Calculations on rhombohedral MgFe₇Sc₁₅InS₃₂ (space group R3m) with r2SCAN yield an E_f of -1.7 eV/atom. With r2SCAN+rVV10, we obtain for monoclinic Y₄C₇ (space group P2₁/c) an E_f of -0.5 eV/atom. Calculations on Ba3Fe3N5 (space group P-1) with r2SCAN yield an E_f of -0.6 eV/atom. With r2SCAN, we obtain for monoclinic La₂WO₆ (space group C2/c) an E_f of -3.2 eV/atom. As measured, La2WO6 (phase not stated) has a formation enthalpy of -2807 kJ/mol. With r2SCAN, we obtain for monoclinic TlVO₃ (space group P2₁/c) an E_f of -2.1 eV/atom. With HSE06, we obtain for tetragonal Be₂SiCN₄ (space group I-4) an E_f of -0.8 eV/atom. Calculations on tetragonal BaSc₃S₄ (space group I4/mmm) (NM calculation) with r2SCAN yield an E_f of -1.9 eV/atom. Calculations on trigonal LuZr₁₉Sb₁₂N₃Br (space group P312) with r2SCAN yield an E_f of -1.0 eV/atom. Calculations on monoclinic SbS₂ (space group C2/m) with r2SCAN+rVV10 yield an E_f of -0.3 eV/atom. Calculations on hexagonal BaSrNi₂O₆ (space group P-6m2) with r2SCAN+rVV10 yield an E_f of -2.0 eV/atom. With r2SCAN, we obtain for rhombohedral Pt₂Hf₇N₆ (space group R-3m) an E_f of -1.6 eV/atom. With r2SCAN, we obtain for orthorhombic Li₄YMgN₃ (space group C222) an E_f of -0.8 eV/atom.